Simulation summary

crystal & space group & case & theory & remark & result \\
\hline
α-cristobalite SiO$_2$(101) slab with 4.9 surface NH$_2$ sites per nm² & - & reaction N-H* + AlMe3 → N-AlMe2* + CH4 (first ligand exchange), calculated in a cell of 1.63 square nanometers & rev-vdW-DF2//r2SCAN+rVV10 & not checked against measurements; the surface is metastable, as it has a lower form & E(pre-reaction complex) − E(surface) − E(gas-phase reactant) -1.41 eV; final-state energy with the by-product desorbed, referenced to the isolated reactants -1.44 eV; reaction energy from separated reactants to separated products at the most favorable site found -2.02 eV; reaction energy from isolated reactants to adsorbed products (before desorption) -1.64 eV; desorption energy of the gas-phase product 0.20 eV \\
interstitial O in amorphous In-Ga-Zn oxide (In:Ga:Zn = 4:1:1) & - & at a site where it rests at charge 0 as a peroxide ion, with O bonded to In at 2.21 Å, In at 2.24 Å, and O bonded to In at 2.16 Å, In at 2.19 Å, In at 2.36 Å & HSE06 hybrid DFT & a learned potential made the glass; not checked against measurements, and a related check on crystals missed; the RPA puts such levels lower in energy; one site in one model & E$_{CBM}$ - E(0/2−) 0.64 eV \\
low-density non-crystalline InGaZnO$_4$ (mass density 5.24 g/cm³) & - & Ga atom (bonded to 3 O and 1 H; to 4 O without the defect; 1.80 Å from the defect) at an O vacancy holding one H (charge +1; as H on metal; the missing O was bonded to 2 Ga and 1 Zn; nearest metals Ga at 1.8 Å, Ga at 1.9 Å, Zn at 2.6 Å, Zn at 3.0 Å and Zn at 3.2 Å) & r2SCAN meta-GGA & not checked against measurements; a learned potential made the glass; without the cell's charged background, about 0.2 eV higher per unit of positive charge; with the core hole its sign may differ & ΔE$_B$(Ga 1s, initial state) with respect to the pristine-film Ga average 0.78 eV; initial-state Ga 1s core-level binding energy shift relative to the same atom in the defect-free structure 0.86 eV \\
gaseous HfCl(NH2)3 & - & name: triamidochlorohafnium & r2SCAN-D4//ωB97X-D3(BJ) & not checked against measurements; the ion is at best metastable; a dipole-bound anion wouldn't show in this basis & EA_ad -0.33 eV \\
SiO$_2$/Si$_{0.75}$Ge$_{0.25}$(001) stack with the Si$_{0.75}$Ge$_{0.25}$ coherently strained to silicon & - & Si atom (bonded to 4 O at 1.59 to 1.73 Å; 2.4 Å from the defect's centre; 1.5 Å into the amorphous SiO2 from the interface) at interstitial H (charge +1; 1.4 Å into the amorphous SiO2 from the interface) in a stack & HSE06 ΔSCF & atoms' shifts narrowly missed their lab check; one small model of the interface; the alloy is an ordered stand-in; the frozen core made Si's shifts 12% too large in test molecules; includes this model's interface dipole & ΔBE(Si 2p) vs. the interior average of defect-free Si$_{0.75}$Ge$_{0.25}$ 5.08 eV \\
the reaction RhCp(CO)* → Rh(Cp)* + CO* on Rh(211) & - & - & rev-vdW-DF2 & this method puts whole depositions too far uphill & ΔE$_r$ (each adsorbed species calculated separately) -0.15 eV \\
hydroxylated m-ZrO$_2$($\bar{1}$11) with 4.5 bridging OH/nm² & - & reaction [C2H3O2]* + MoCl5 → Cl* + [C2H3O2]MoCl4* at a full inhibitor layer of acetic acid (bound by AcOH + OH* → C2H3O2* + H2O; 4.5 per nm²), cell footprint 1.33 nm² & rev-vdW-DF2//r2SCAN+rVV10 & not checked against measurements; an unconfirmed saddle; other bonds change too & apparent activation energy relative to the separated reactants 0.18 eV; E$_{TS}$ − E$_{IS}$, with the adsorbed state as initial state (IS) 0.79 eV \\
4H-silicon carbide & P6$_3$mc & O-B pair (O$_{i}$–B$_{C}$), 4H polytype, charge +2, spin 1/2, on the quasi-cubic site of C, about Cs symmetry, nucleus: Si with 3 C at 1.84 to 1.86 Å and 1 B at 1.96 Å, 1.96 Å from the atom with the most spin, mean of 2 alike & HSE06 hybrid DFT & the isotropic part lacks core polarization & isotropic hyperfine interaction with the ²⁹Si nucleus -12.4 MHz; ²⁹Si anisotropic HFCC A$_{aniso}$ (A∥ = A$_{iso}$ + 2A_aniso) -20.7 MHz \\
CH3OH adsorbed on Al-terminated RuAl(100) & - & - & RPBE//rev-vdW-DF2 & the same calculation in rev-vdW-DF2 missed its lab check & ΔE$_{ads}$ (negative for stable adsorption) -0.30 eV; energy of formation from CH$_4$(g), H$_2$O(g) and H$_2$(g) 0.99 eV \\
amorphous In-Ga-Zn-O (In:Ga:Zn = 2:3:1) & - & O atom (bonded to 1 In and 2 Ga; 3.29 Å from the defect) at interstitial H (charge -1; as H on metal; nearest metals Zn at 1.6 Å, Ga at 1.9 Å, Zn at 2.3 Å, Ga at 2.8 Å and Ga at 3.0 Å) & LAK on r2SCAN geometries & such values missed their lab check; a learned potential made the glass; usually not the lowest form at this charge & electric quadrupole coupling constant C_Q of the O-17 nucleus 3.75 MHz \\
NH$_3$ attack on a Si(OSiH$_3$)$_2$(OH)-OSiH$_3$ cluster representing SiO$_2$ with Si–O bond rupture in aqueous medium & - & microsolvated by 3 extra waters, 1 mol/L etchant, associative route, not the most favorable path found & ωB97M-V/C-PCM//B3LYP-D4 & this method missed its lab check & largest free energy barrier at 25 °C measured from the reactants or any preceding minimum 125.1 kJ/mol \\
dissociative electron attachment to gas-phase HfCl$_3$(NC$_4$H$_8$) yielding HfCl$_2$(NC$_4$H$_8$)⁻ + Cl & - & ligand: pyrrolidino & ωB97M-V//ωB97X-D3(BJ) & not checked against measurements & thermochemical reaction threshold ΔE(0 K) 4.49 eV \\
cubic ruthenium & Fm$\bar{3}$m & Ru-site Si at the (111) ISF & PBEsol on rescaled r2SCAN geometries (VASP) & not checked against measurements; the reference site may not be converged & segregation energy at the site closest to the fault plane (negative = bound) 0.277 eV; ΔE$_{seg}$ (most favorable site near the fault, negative = segregation favored) -0.048 eV \\
pristine Cu(111) & - & reaction CoCp2 → C10H9Co* + H* (by C-H scission; CoCp2 = bis(cyclopentadienyl)cobalt) at a full inhibitor layer of aniline (bound by aniline → C6H6N* + ½ H2; 5.4 per nm²), less one molecule per cell,, cell footprint 1.48 nm² & r2SCAN+rVV10 & not checked against measurements; a higher saddle may lie on the way; an unconfirmed saddle & apparent activation energy relative to the separated reactants 2.31 eV; E$_{TS}$ − E$_{IS}$, with the adsorbed state as initial state (IS) 3.06 eV; change in transition-state energy due to the inhibitor (inhibited − uninhibited, most favorable site on each) 2.44 eV \\
Ti(N(CH3)2)2(HCl)(NH2) adsorbed on N/Ti-terminated TiN(100) & - & - & rev-vdW-DF2 & some starts fell apart, so it may be short-lived & r(Cl–H) within the adsorbate 1.31 Å \\
the intermediate in the aqueous cleavage of the Ga-P bond of Ga(OH)2(H2O)-PH2 (a cluster model of GaP) by OH⁻ & - & 6 further explicit waters, etchant at 1 mol/L, hydrolysis; at this point: with the bond broken and no new group other than water on the metal & ωB97M-V/SMD//B3LYP-D4 & - & central Ga atomic charge (IAO) 1.36 e; partial charge on the leaving phosphorus from intrinsic atomic orbital analysis -0.65 e \\